Computed values

Q: What does r2SCAN ΔSCF on r2SCAN+rVV10 geometries give for an N atom (bonded to 2 C and Hf; one of 3 alike) of intact adsorbed Hf(NMe2)4 on a-Si3N4 with 4.3 NH2 sites and 4.3 NH sites per nm² of surface (at a coverage of 0.86/nm²) (remark: not checked against measurements; one small patch, and a learned potential made the glass; the surface is metastable, as it has a lower form; a bond of the surface opens)?
A: The N 1s binding energy shift relative to N bonded to 2 C and one Hf in gas-phase TDMAH is -0.73 eV, the N 1s core-level shift in the initial-state approximation, referenced to N bonded to 2 C and Hf in gas-phase Hf[N(CH3)2]4 is 0.16 eV and the ΔBE_final-state(N 1s) vs. N bonded to 2 C and Hf in Hf(NMe2)4(g) is -0.89 eV.

Q: What does PBEsol ΔSCF on r2SCAN+rVV10 geometries give for an N atom (in C12H31MoN4; bonded to 2 C and Mo; N-C 1.45 Å, N-Mo 1.97 Å) of the adsorbed product of the step O-H* + Mo(NtBu)2(NMe2)2 → O-Mo(NtBu)(NHtBu)(NMe2)2* on α-cristobalite SiO2(101) with 4.9 single silanols per nm² (coverage 0.61 per nm²) (remark: not checked against measurements; the product may have lower forms)?
A: The core-level N 1s binding-energy shift (relative to N bonded to 2 C and Mo in gaseous Mo(NtBu)2(NMe2)2) is 0.28 eV.

Task: estimate the RPBE ΔSCF on r2SCAN+rVV10 geometries result for an N atom (bonded to 2 C and Si; one of 3 alike) of intact adsorbed SiH(NMe2)3 on Ir(111) surface with a 1/4 ML (2×2) oxygen overlayer in fcc hollow sites (at a coverage of 0.98/nm²) (remark: not checked against measurements; at best metastable, as a reacted form is lower).
Answer: shift in nitrogen 1s binding energy from that of nitrogen bonded to 2 C and Si in tris(dimethylamino)silane vapour, on adding the work function of the surface without the adsorbate 0.34 eV

Q: What does RPBE ΔSCF on r2SCAN+rVV10 geometries give for an N atom (bonded to 2 C and Hf) of intact adsorbed Hf(NEtMe)4 on clean Ru(0001) (at a coverage of 0.63/nm²) (remark: not checked against measurements; the hole is probably overscreened in this small cell; a charge-transfer final state, so the main line may lie higher)?
A: The core-level N 1s binding-energy shift (relative to N bonded to 2 C and Hf in gaseous Hf(NEtMe)4, after adding the adsorbate-free surface's work function) is 0.05 eV.

Task: estimate the r2SCAN ΔSCF on r2SCAN+rVV10 geometries result for an N atom (in C4H12NSi; bonded to 2 C and Si, and to Ga of the surface) of reacted SiMe3(NMe2) (split into C4H12NSi (on Ga and N) and CH3 (on Ga)) on bare GaN(10-10) (coverage 1.01 per nm²) (remark: not checked against measurements; other products may be lower).
Answer: N 1s core-level shift relative to N bonded to 2 C and one Si in gas-phase SiMe3(NMe2) 1.11 eV, initial-state component of the N 1s chemical shift with respect to N with one Si and 2 C neighbours in N,N-dimethyltrimethylsilylamine vapour 2.83 eV and final-state term of ΔE_B(N 1s) relative to N bonded to 2 C and Si in gaseous (CH3)3SiN(CH3)2 -1.72 eV

Task: estimate the PBEsol ΔSCF on r2SCAN geometries result for C on N's site next to P on Si's site in Si2N2O (Cmc21) (charge 0, atom: N with 1 P at 1.67 Å and 2 Si at 1.74 to 1.77 Å, 1.7 Å from the defect) (remark: such values missed their lab check).
Answer: N 1s core-level binding energy shift from the defect-free crystal 0.59 eV

Q: What does LAK ΔSCF on r2SCAN geometries give for an N atom (bonded to 6 Ti at 2.09 to 2.13 Å; 3.0 Å from the defect's centre; 2.1 Å into the electrode from the electrode's outer plane against the amorphous HfO2) at O on N's site (4.2 Å into the electrode from the electrode's outer plane against the amorphous HfO2) in a stack of a-HfO2/a-SiO2 between TiN(001) electrodes with 1.7 extra O atoms per nm² (remark: atoms' shifts narrowly missed their lab check; one small model of the interface)?
A: The N 1s binding energy shift with respect to the same atom without the defect is 0.10 eV.

Q: What does r2SCAN ΔSCF on r2SCAN+rVV10 geometries give for an N atom (bonded to 2 C and Hf; one of 2 alike) of intact adsorbed Hf(NMe2)4 on fluorinated m-HfO2(-111) at a coverage of 18.3 F atoms nm⁻² (at a coverage of 0.76/nm²) (remark: not checked against measurements; the surface is metastable, as it has a lower form; a bond of the surface opens)?
A: The N 1s binding energy shift relative to N bonded to 2 C and one Hf in gas-phase TDMAH is 1.79 eV, the N 1s core-level shift in the initial-state approximation, referenced to N bonded to 2 C and Hf in gas-phase Hf[N(CH3)2]4 is 2.67 eV and the ΔBE_final-state(N 1s) vs. N bonded to 2 C and Hf in Hf(NMe2)4(g) is -0.88 eV.

Q: What does HSE06 ΔSCF on r2SCAN+rVV10 geometries give for an N atom (in C3H8N; bonded to 2 C, and to Zr of the surface) of the adsorbed product of the step Hf(NEtMe)4 → Hf(NEtMe)3* + NEtMe* on bare m-ZrO2(-111) surface (at a coverage of 0.75/nm²) (remark: not checked against measurements; the product may have lower forms)?
A: The N 1s binding energy shift vs. N bound to 2 C and Hf in gaseous TEMAH is -0.91 eV.

Task: estimate the RPBE ΔSCF on r2SCAN+rVV10 geometries result for an N atom (in C5H15N2Si; bonded to 2 C and Si) of reacted SiMe2(NMe2)2 (split into C5H15N2Si (on W) and CH3 (on W)) on clean W(110) (at a coverage of 0.88/nm²) (remark: not checked against measurements; other products may be lower).
Answer: N 1s core-level shift (CLS) referenced to N with 2 C and one Si as neighbors in the free SiMe2(NMe2)2 molecule, with the adsorbate-free substrate's work function added -0.61 eV

Q: What does r2SCAN ΔSCF on HSE06 geometries give for an N atom (bonded to 1 H at 1.01 Å and 2 Si at 1.69 to 1.70 Å; 4.4 Å into the amorphous Si3N4 from the interface) in a stack of Si3N4 on Si(001) (remark: atoms' shifts narrowly missed their lab check; one small model of the interface)?
A: The core-level shift (CLS) of N 1s from its mean binding energy at interior sites of the amorphous Si3N4 is 0.23 eV.

Task: estimate the HSE06 ΔSCF on r2SCAN geometries result for a N-vacancy complex in diamond cubic Si (Fd-3m) (charge +1, atom: N with 3 Si at 1.84 Å, part of the defect) (remark: such values missed their lab check; one k-point can split like atoms by about 0.3 eV).
Answer: N 1s binding energy minus that of nitrogen substituting for silicon in charge state -1 0.85 eV

Task: estimate the r2SCAN ΔSCF on r2SCAN+rVV10 geometries result for an N atom (in C6H6N; bonded to H and C, and to 2 Mo of the surface) of the adsorbed product of the step aniline → NHPh* + H* (aniline dissociates at a bond to H) on clean Mo(110) (at a coverage of 0.89/nm²) (remark: not checked against measurements; the product may have lower forms).
Answer: core-level N 1s binding-energy shift (relative to N bonded to 2 H and C in gaseous aniline, after adding the adsorbate-free surface's work function) -2.16 eV, initial-state part of the N 1s shift (relative to N bonded to 2 H and C in gaseous aniline, after adding the adsorbate-free surface's work function) 1.48 eV and final-state (screening) part of the N 1s shift (relative to N bonded to 2 H and C in gaseous aniline, after adding the adsorbate-free surface's work function) -3.64 eV

Task: estimate the r2SCAN ΔSCF on HSE06 geometries result for an N atom (bonded to 3 Al at 1.77 to 1.82 Å; 0.2 Å from the defect's centre; 1.0 Å into the amorphous Al2O3 from the interface at the N face (000-1) of Al0.25Ga0.75N) at an O vacancy (charge 0; 1.1 Å into the amorphous Al2O3 from the interface at the N face (000-1) of Al0.25Ga0.75N) in a stack of Al0.25Ga0.75N(0001) with an overlayer of Al2O3 (remark: atoms' shifts narrowly missed their lab check; one small model of the interface; the glass has partly ordered; atoms move off their sites).
Answer: N 1s binding energy shift with respect to the same atom without the defect -1.29 eV

Task: estimate the r2SCAN ΔSCF on r2SCAN+rVV10 geometries result for an N atom (bonded to 3 C, and to Al of the surface) of intact adsorbed NMe3 on Al2O3 (amorphous, 7.2 surface OH per nm²) (at a coverage of 0.90/nm²) (remark: not checked against measurements; one small patch, and a learned potential made the glass; the surface is metastable, as it has a lower form).
Answer: core-level N 1s binding-energy shift (relative to N bonded to 3 C in gaseous NMe3) 1.00 eV, initial-state part of the N 1s shift (relative to N bonded to 3 C in gaseous NMe3) 2.15 eV and final-state (screening) part of the N 1s shift (relative to N bonded to 3 C in gaseous NMe3) -1.15 eV

Task: estimate the HSE06 ΔSCF result for an N atom (bonded to 3 Si at 1.74 to 1.79 Å; 2.6 Å from the defect's centre; 0.3 Å into the amorphous Si4O5N2 from the interface) at an O vacancy (charge 0; 2.7 Å into the amorphous Si4O5N2 from the interface) in a stack of Si4O5N2 on (001)-oriented Si (remark: atoms' shifts narrowly missed their lab check; one small model of the interface).
Answer: N 1s core-electron binding energy shift (ΔCEBE), zeroed at the interior average of the amorphous Si4O5N2 film without the defect -0.68 eV

Task: estimate the r2SCAN ΔSCF result for Al-site Ru in 2H-AlN (charge +1, atom: N with 3 Al at 1.91 to 1.92 Å and 1 Ru at 1.95 Å, 1.9 Å from the defect) (remark: such values missed their lab check).
Answer: N 1s core-level binding energy shift from the defect-free crystal 0.99 eV, N 1s BE shift due to initial-state effects, relative to the perfect lattice 1.55 eV and core-hole screening component of the nitrogen 1s XPS chemical shift vs. the defect-free crystal -0.56 eV

Task: estimate the r2SCAN ΔSCF on r2SCAN+rVV10 geometries result for an N atom (in C6H18N3Si; bonded to 2 C and Si, and to Ru of the surface) of reacted SiH(NMe2)3 (split into C6H18N3Si (on Ru) and H (on Ru)) on clean RuAl(110) surface (at a coverage of 1.00/nm²) (remark: not checked against measurements; other products may be lower).
Answer: shift in nitrogen 1s binding energy from that of nitrogen bonded to 2 C and Si in tris(dimethylamino)silane vapour, on adding the work function of the surface without the adsorbate -0.28 eV, initial-state part of the N 1s shift (relative to N bonded to 2 C and Si in gaseous SiH(NMe2)3, after adding the adsorbate-free surface's work function) 2.28 eV and final-state (screening) part of the N 1s shift (relative to N bonded to 2 C and Si in gaseous SiH(NMe2)3, after adding the adsorbate-free surface's work function) -2.56 eV